First-principles data

Q: What does r2SCAN with HSE06 band edges give for WGe2 on Ge(110)?
A: The electron barrier is 0.668 eV and the hole barrier is -0.0158 eV.